With r²SCAN with semicore states, we obtain for an O atom (bonded to 3 In and 1 Zn at 1.98 to 2.33 Å) in amorphous InGaZnO4 (cooled at 270 K/ps) (defect-free, quenched sample 1) (remark: such values missed their lab check; a learned potential made the glass) an electric quadrupole coupling constant C_Q of the O-17 nucleus of 3.71 MHz.